Simulation summary

Crystal, System, Method, Remark, Thermochemical threshold energy at 0 K [eV]
gas-phase dissociative ionization e⁻ + Et2S2 → CH3CH2SSCH2 + CH3⁺ + 2 e⁻, parent molecule: diethyl disulfide, PBE0-D3(BJ)//ωB97X-D3(BJ), not checked against measurements, 13.47
gas-phase dissociative ionization e⁻ + Hf(MeCp)2 → Hf(MeCp)⁺ + MeCp + 2 e⁻, -, ωB97M-V//ωB97X-D3(BJ), not checked against measurements; a ground state's spin is unsure; spin-contaminated, 10.32
ZrH2Cl⁺ formation from gas-phase ZrH2Cl2 (e⁻ + ZrH2Cl2 → ZrH2Cl⁺ + Cl + 2e⁻), -, B2GP-PLYP-D3(BJ)//ωB97X-D3(BJ), not checked against measurements, 12.73
Cl⁻ + GeCl(OH2)⁺ ion-pair channel of gas-phase GeCl2(OH2) under electron impact, -, B2GP-PLYP-D3(BJ)//ωB97X-D3(BJ), not checked against measurements, 7.02
gas-phase dissociative ionization e⁻ + GeH2(vinyl) → GeH2 + C2H3⁺ + 2 e⁻, -, r2SCAN-D4//ωB97X-D3(BJ), not checked against measurements, 11.37
gas-phase dissociative ionization e⁻ + BH(NMe2)2 → BH(NMe2)⁺ + NMe2 + 2 e⁻, -, PBE0-D3(BJ)//ωB97X-D3(BJ), not checked against measurements, 11.12
the gas-phase ion-pair formation e⁻ + Pb(OH)2 → Pb(OH)⁺ + OH⁻ + e⁻, -, B2GP-PLYP-D3(BJ)//ωB97X-D3(BJ), not checked against measurements, 8.62
reaction InCl3(OH2)(g) + e⁻ → InCl3(g) + H2O⁺(g) + 2e⁻, -, r2SCAN-D4//ωB97X-D3(BJ), not checked against measurements, 13.18
gas-phase dissociative electron attachment e⁻ + Mo(dmae)2 → Mo(dmae)⁻ (rearranged) + dmae, dmae: 2-dimethylaminoethoxo, ωB97M-V//ωB97X-D3(BJ), not checked against measurements; a ground state's spin is unsure, 4.65
the gas-phase dissociative ionization e⁻ + AlMe2(O2CH) → AlMe(O2CH) + CH3⁺ + 2 e⁻, -, PBE0-D3(BJ)//ωB97X-D3(BJ), not checked against measurements, 13.54
gas-phase dissociative attachment (e + BH2(NCO) → NCO + BH2⁻), -, ωB97M-V//ωB97X-D3(BJ), not checked against measurements; a ground state's spin is unsure, 5.67
gas-phase dissociative electron attachment e⁻ + Ru(Me-amd)2(CO) → Ru(Me-amd)(CO) + Me-amd⁻, "Me-amd: N,N'-dimethylacetamidinato", PBE0-D3(BJ)//ωB97X-D3(BJ), not checked against measurements, 1.95
gas-phase ion-pair formation e⁻ + MoO2Cl(OtBu) → MoOCl(OtBu)⁺ + O⁻ + e⁻, -, ωB97M-V//ωB97X-D3(BJ), not checked against measurements, 12.59
gas-phase reaction e + WH6 → WH5⁺ + H + 2e with rearrangement of the fragment ion, -, CCSD(T)//ωB97X-D3(BJ), not checked against measurements, 11.30
reaction CF3COF(g) + e⁻ → CF3(g) + FCO⁺(g) + 2e⁻, parent molecule: trifluoroacetyl fluoride, B2GP-PLYP-D3(BJ)//ωB97X-D3(BJ), this method's mean absolute error is over its lab check's limit, 13.05
gas-phase dissociative ionization e⁻ + Hacac → CH3C(CH)OH + CH3CO⁺ + 2 e⁻, parent molecule: acetylacetone (enol), ωB97M-V//ωB97X-D3(BJ), -, 11.65
I⁻ + SiH3⁺ ion-pair channel of gas-phase SiH3I under electron impact, -, r2SCAN-D4//ωB97X-D3(BJ), not checked against measurements, 8.37
dissociative electron attachment to gas-phase OsO2Cl yielding OsO2⁻ + Cl, -, ωB97M-V//ωB97X-D3(BJ), not checked against measurements, 1.11
dissociative ionization of gaseous COBr into CBr + O⁺ + 2 e⁻ by electron impact, -, CCSD(T)//ωB97X-D3(BJ), not checked against measurements, 21.01
the gas-phase dissociative electron attachment e⁻ + Zr(NH2)2(NMe2)2 → Zr(NH2)(NMe2)2 + NH2⁻, -, r2SCAN-D4//ωB97X-D3(BJ), not checked against measurements, 3.48
gas-phase ion-pair formation e⁻ + WF5(OEt) → WF4(OEt)⁺ + F⁻ + e⁻, -, B2GP-PLYP-D3(BJ)//ωB97X-D3(BJ), not checked against measurements, 9.29
gas-phase dissociative ionization e⁻ + InMe2(AsH3) → InMe2 + AsH3⁺ + 2 e⁻, -, B2GP-PLYP-D3(BJ)//ωB97X-D3(BJ), not checked against measurements, 9.87
Cl⁻ + HfCl2(NH3)⁺ ion-pair channel of gas-phase HfCl3(NH3) under electron impact, -, r2SCAN-D4//ωB97X-D3(BJ), not checked against measurements, 7.59
F⁻ + Si(SiH3)F⁺ ion-pair channel of gas-phase Si(SiH3)F2 under electron impact, -, r2SCAN-D4//ωB97X-D3(BJ), not checked against measurements, 10.43